compound, symmetry, method, calculated band gap [eV]
CH10AlFN2O6P2, "Cmcm, #63", HSE06, 7.34